Calculated properties

[r2SCAN+rVV10] F-terminated Si(100)-(2×1) (one F per dimer atom), surface F atom (bonded to Si, and to Zr of the adsorbate; level with the adsorbate-free surface's top heavy atom; one of 2 alike) beside reacted ZrCl4 (split into Cl3FZr (with F from the slab, on F) and Cl (on Si)), coverage 0.85 per nm² (remark: other products may be lower): bonded F–Si distance = 1.63 angstrom, F–Zr bond length to the adsorbate = 2.63 angstrom